1. ordered Hg₀.₅Mg₀.₅Se₀.₅Te₀.₅ (Pmn2₁, no. 31): LDA (remark: doubtful: it includes the strain energy of another functional's geometry) formation energy per atom -0.6 eV atom⁻¹